* AuCa3N in Pm-3m: r²SCAN+rVV10 net magnetization 0.00 Bohr magnetons per atom
* (NH3OH)2C4O4N10·H2O in P-1: r²SCAN+rVV10 net magnetization 0.00 Bohr magnetons per atom
* RuCdTe4 in P2/m: DFT-r2SCAN net magnetization 0.00 Bohr magnetons per atom
* Sc5Zr3N8 in R-3m: DFT-PBEsol net magnetization 0.00 Bohr magnetons per atom
* ZrP2O6F2 in P-3m1: DFT-r2SCAN net magnetization 0.00 Bohr magnetons per atom
* ReGaCa2O6 in P2_1/c: DFT-r2SCAN net magnetization 0.20 Bohr magnetons per atom
* PtZn15O12S4 in Cm: DFT-r2SCAN net magnetization 0.00 Bohr magnetons per atom
* AlCo5 in P-62m: DFT-r2SCAN net magnetization 1.41 Bohr magnetons per atom
* IrPa3Sr8F44 in P1: HSEsol net magnetization 0.00 Bohr magnetons per atom
* gadolinium oxynitrate in Cmme: r²SCAN+rVV10 net magnetization 0.00 Bohr magnetons per atom
* anti-ThCr2Si2-type BiGd2O2: DFT-r2SCAN net magnetization 0.00 Bohr magnetons per atom
* BS in R3m: optB86b-vdW net magnetization 0.00 Bohr magnetons per atom
* Nb5Ra2O9 in P4/mmm: DFT-r2SCAN net magnetization 0.00 Bohr magnetons per atom
* Al2Mg6Sr in R-3m: r²SCAN+rVV10 net magnetization 0.00 Bohr magnetons per atom
* Cu15AgSr8O16 in C2/m: DFT-HSE06 net magnetization 0.00 Bohr magnetons per atom
* InNbO3 in P1: DFT-HSE06 net magnetization 0.00 Bohr magnetons per atom
* Ca3Bi4 in I-43d: r²SCAN+rVV10 net magnetization 0.00 Bohr magnetons per atom
* Ga4CuPd3 in R3: DFT-r2SCAN net magnetization 0.00 Bohr magnetons per atom
* IrMo3Ta4 in Im-3m: DFT-PBEsol net magnetization 0.00 Bohr magnetons per atom
* LaCrTeO6 in P-31c: r²SCAN+U net magnetization 0.00 Bohr magnetons per atom
* B1 manganese monoxide: r²SCAN+U net magnetization 0.00 Bohr magnetons per atom
* GdCoGa2 in Cmmm: DFT-r2SCAN net magnetization 0.00 Bohr magnetons per atom
* Bi2CaO4 in C2/m: DFT-r2SCAN net magnetization 0.00 Bohr magnetons per atom
* Al8Ga2AgNaS16 in I-4m2: DFT-HSE06 net magnetization 0.00 Bohr magnetons per atom